r2SCAN+SOC gives a MoV$_{3}$(110) slab (Fm-3m, no. 225) (8.5 Å slab) a N(E) within ~0.2 eV of E$_{F}$ of 1.166 states/eV per atom.
DFT (PBEsol) gives AuPtNb (Cmcm, no. 63) a N(E) within ~0.2 eV of E$_{F}$ of 0.578 states/eV per atom.
DFT (PBEsol) predicts that a Sc$_{2}$NO(010) slab (C2/c, no. 15) (12.5 Å slab) has a N(E) within ~0.2 eV of E$_{F}$ of 0.420 states/eV per atom.
hybrid DFT (HSE06) gives a MoTa$_{2}$(110) slab (I4/mmm, no. 139) (9.1 Å slab) a N(E) within ~0.2 eV of E$_{F}$ of 0.560 states/eV per atom.
r2SCAN+SOC predicts that the (10-11) surface of La4Zn2In (R-3m) (8.9 Å film) has a N(E) within ~0.2 eV of E$_{F}$ of 0.855 states/eV per atom.
DFT (r2SCAN) predicts that a LaBa$_{3}$S$_{4}$(110) slab (P2/c, no. 13) (11.1 Å slab) has a N(E) within ~0.2 eV of E$_{F}$ of 0.313 states/eV per atom.
HSEsol predicts that an Al$_{3}$Pd$_{4}$Zr(10-10) slab (R-3m, no. 166) (5.0 Å slab) has a N(E) within ~0.2 eV of E$_{F}$ of 0.298 states/eV per atom.
r2SCAN+D4 predicts that an Au$_{2}$Ca$_{3}$Sr$_{4}$(010) slab (C2/m, no. 12) (8.3 Å slab) has a N(E) within ~0.2 eV of E$_{F}$ of 0.884 states/eV per atom.
DFT (r2SCAN) gives Zn$_{3}$Cu$_{2}$Rh$_{2}$ (R-3m, no. 166) a N(E) within ~0.2 eV of E$_{F}$ of 0.416 states/eV per atom.
DFT (LDA) predicts that the (010) surface of Ag2GeTe3 (Imm2) (13.1 Å film) has a N(E) within ~0.2 eV of E$_{F}$ of 0.295 states/eV per atom.
r2SCAN+SOC predicts that a Nb$_{2}$ZrC$_{2}$(100) slab (Immm, no. 71) (6.4 Å slab) has a N(E) within ~0.2 eV of E$_{F}$ of 0.388 states/eV per atom.
DFT (r2SCAN) gives the (10-10) surface of LuRhSn (P-62m) (6.5 Å film) a N(E) within ~0.2 eV of E$_{F}$ of 0.728 states/eV per atom.